First-principles data

An In atom (neighbours O at 2.16, 2.17, 2.19 and 2.28 Å; H at 1.76 Å; nearest metal Zn at 3.07 Å; 1.76 Å from the defect) at interstitial H (charge -1; as H on metal; nearest metals In at 1.8 Å, Zn at 2.1 Å, In at 2.8 Å, Ga at 3.1 Å and Zn at 3.3 Å) in amorphous InGaZnO4 cooled from the melt at 270 K/ps was studied in r²SCAN (remark: not checked against measurements; a learned potential made the glass; usually not the lowest form at this charge; includes a lasting rearrangement of the glass; without the cell's charged background, about 0.2 eV higher per unit of positive charge; with the core hole its sign may differ), where its ΔE_B(In 1s, initial state) with respect to the pristine-film In average equals 0.24 eV and its defect-induced initial-state shift in the In 1s binding energy of the same atom equals -0.01 eV.